Formula & Case & Method & Remark & Adatom-bearing-site surface segregation energy relative to the fifth atomic layer (negative if favorable) [eV] & E_seg (atomic layer 5 → threefold site in layer 1, negative = favorable) [eV] & ΔE_seg from the 5th to the 3rd atomic layer (negative favours segregation) [eV] \\
\hline
clean AlN(000-1) 2x2, Al adatom model & neutral As atom on N's site, 1.00 nm² cell & RPBE//r²SCAN+rVV10 & r2SCAN+rVV10 missed its lab check & -3.36 & -2.72 & -1.86 \\